DFT results

Within r2SCAN+D3(BJ), monoclinic Al2Ga2TeSSe4 in Pm is found to have a volume of 23.3 Å³/atom.